formula & case & method & remark & result \\
\hline
an adlayer of atomic Ti on Si/Ti-terminated C54-TiSi2(131) (axes a < b < c) & 1.11 nm² cell & rev-vdW-DF2 & lies above a mixture of thinner and denser layers in rev-vdW-DF2 & work function of the adsorbate-covered surface at 9.0 per nm² 3.92 eV; mean Bader charge per adsorbate at 9.0 per nm² 0.44 e \\
clean Ru(0001) surface after uptake of 15.9 F atoms/nm² & 0.76 nm² slab cell & r2SCAN+rVV10 & this method missed its lab check on level shifts & WF 7.56 eV; work-function difference, modified minus unmodified surface 2.48 eV \\